DFT results

Nb2IrAl3 [P63/mmc], (10-10) surface, 8.9 Å film / DFT (PBEsol) / computed E$_{gap}$: 0.0 eV
MgPtCu4 [F-43m], neutral Cu-on-Mg antisite, 24-atom cell, from the pure elements / PET-OMat-S (machine-learned potential) / defect formation enthalpy ΔH$_f$: 1.4 eV
IrRb$_3$O$_4$ [No. 139] / r2SCAN meta-GGA / maximum spin magnetic moment on a single atom: 0.784 μ_B
IrLaSiP [No. 129] / DFT-LDA / electronic DOS in a window of about ±0.4 eV centered on the Fermi energy: 0.354 states/eV per atom
(110)-oriented Ga$_2$AsBi surface [No. 122], d$_{slab}$ = 19.1 Å / HSE12s+SOC / computed E$_{gap}$: 0.4 eV
Cs2OsO2F4 [C2/m], (010) surface, 9.5 Å film / HSEsol+SOC / computed lowest direct bandgap: 2.616 eV
Zr$_2$Fe$_2$CSi$_2$ [No. 12] / PET-OMat-S (machine-learned potential) / formation energy: -0.7 eV atom⁻¹
(001)-oriented WSi$_2$O$_6$ surface [No. 15], d$_{slab}$ = 4.8 Å / DFT-LDA / workfunction: 5.5 eV
(100)-oriented HfAsP surface [No. 129], d$_{slab}$ = 7.2 Å / r2SCAN+SOC / workfunction: 4.6 eV
Ti$_4$MgS$_8$ [No. 166], P atom occupying a S lattice site (3-fold site), 1 out of 32 / r2SCAN meta-GGA / unit-cell parameter a: 6.853 Å / unit-cell edge length c: 18.46 Å / mean dopant-site bond length (CN = 3): 2.402 Å / per-atom volume change ΔV/V$_0$: 0.092 %
MgSr$_3$C$_8$ [No. 8] / DFT (PBEsol) / conduction-band effective mass: 0.59 m_e
Cu$_2$NiMn [No. 139] / r2SCAN meta-GGA / magnetic moment: 1.1 Bohr magnetons per atom
Hf3N4 [R-3m], (11-20) surface, 5.1 Å film / DFT (PBEsol) / ionization energy: 3.3 eV
(11-20)-oriented InBaLiCl$_6$ surface [No. 149], d$_{slab}$ = 9.9 Å / BEEF-vdW (remark: doubtful: it includes the strain energy of another functional's geometry) / surface formation energy: 0.3 J/m^2
(010)-oriented Zn$_2$SrCs$_2$S$_4$ surface [No. 12], d$_{slab}$ = 6.1 Å / DFT (PBEsol) / surface formation energy: 0.6 J/m^2
Al$_3$InP$_4$ [No. 160] / DFT (PBEsol) / computed width of the largest electronic gap close to E$_F$: 1.063 eV / computed occupied-unoccupied gap: 1.063 eV
Pd$_3$Zr [No. 139] / SOGGA / Debye temperature Θ$_D$ from the average sound velocity: 367.7 K
(100)-oriented Cu$_2$PtCo surface [No. 139], d$_{slab}$ = 3.6 Å / DFT (PBEsol) / magnetic moment: 0.6 Bohr magnetons per atom
KYTe4 [P4/nbm] / HSE06 hybrid DFT / crystallographic density D$_x$: 5.143 g/cm³ / ⟨d$_{NN}$⟩: 3.001 Å / unit-cell parameter a: 6.835 Å / unit-cell edge length c: 8.824 Å / Y–neighbour distance averaged over the 8 closest atoms: 3.197 Å
Mn$_3$Cs$_2$Te$_4$ [No. 72], neutral Cs vacancy, calculated in a cell of 36 atoms / HSE06 hybrid DFT (remark: not the ground state; doubtful: the k-mesh, or the interpolation on it, may be too coarse) / computed width of the largest electronic gap close to E$_F$: 1.789 eV
Ni$_2$PdFeN [No. 123], Zn atom occupying a Fe lattice site, 1 out of 6 / r2SCAN meta-GGA / substitution energy E$_{sub}$: 0.2 eV
ZrHf$_4$Se$_{10}$ [No. 12], nanosheet, 1-layer / r2SCAN+D3(BJ) / computed E$_{gap}$: 0.9 eV
CuAu$_2$ [No. 139], Ag atom occupying an Au lattice site, 1 out of 18 / HSE06 hybrid DFT / electronic DOS in a window of about ±0.4 eV centered on the Fermi energy: 0.233 states/eV per atom
cubic BaF$_2$ / HISS+SOC / computed lowest direct bandgap: 9.823 eV [experimental value: smallest direct gap 11.0 eV (fluorite, single crystal, Γ15-Γ1 interband transition, above exciton peak, reflection spectra)]
Bi$_2$SrS$_4$ [No. 63], As atom occupying a S lattice site (next to 4 Bi), 12.5% As doping / HSE06 hybrid DFT / computed width of the largest electronic gap close to E$_F$: 0.574 eV / computed occupied-unoccupied gap: 0.574 eV / net spin magnetisation per cell: 1 μ_B
C7NH3S [P1] / r2SCAN+D3(BJ) (remark: doubtful: two programs disagree under rVV10) / unit-cell parameter a: 3.782 Å
SnGa$_2$I$_6$ [No. 146], nanosheet, number of layers: 2 / HISS / electron affinity: 3.4 eV
La4AlSn3 [Pmm2], neutral La vacancy (next to 7 Sn), 32-atom cell / DFT (PBEsol) / electronic DOS in a window of about ±0.4 eV centered on the Fermi energy: 0.868 states/eV per atom
Ga$_4$InN$_5$ [No. 8], neutral Ga vacancy (site 3 of 4), relative to the pure elements, supercell of 30 atoms / SOGGA (remark: doubtful: it includes the strain energy of another functional's geometry) / defect formation enthalpy ΔH$_f$: 7.5 eV
Pt$_2$CoW [No. 139] / MACE-MPA-0 (machine-learned potential) / incompressibility: 287 GPa
Sr3SSe2 [Immm] / v2-sregTM / computed lowest direct bandgap: 2.833 eV
(101)-oriented Pd$_2$Co$_3$Fe$_5$ surface [No. 123], d$_{slab}$ = 8.1 Å / r2SCAN meta-GGA / workfunction: 4.1 eV